Calculated properties

We ran r2SCAN on rhombohedral VFeCo4Ga2 in R-3m, rhombohedral and found that its D(EF) is 0.25 per eV per atom.
We ran r2SCAN on orthorhombic La5IrGa2 in Pbam, orthorhombic and found that its D(EF) is 0.87 per eV per atom.